DFT results

| Compound | Symmetry | Theory | Result |
|---|---|---|---|
| CeCoSi | P-62m, no. 189 | r2SCAN | resistivity ρ at 300 K 93.6 micro-ohm cm |
| Li2RhGa | F-43m | linear response in PBEsol | electron-phonon coupling constant 0.29 |